Computed values

M-phase (P21/c) HfO2 (001) film with 6 layers of metal ions and vacuum on both sides, 2×1 supercell, non-passivated, 2 In_Hf and 1 V_O in each 53 Å² cell, dopants placed in the interior (middle) layers / r2SCAN+rVV10 (remark: not checked against measurements; the k-mesh can miss a band edge) / surface ionization potential on the side where the vacuum level lies higher 7.41 eV / surface ionization potential on the side where the vacuum level lies lower 6.90 eV / χ (face with higher E_vac) 4.47 eV / electron affinity relative to the lower of the film's two vacuum levels 3.96 eV / computed energy band gap (counting any surface states) 2.94 eV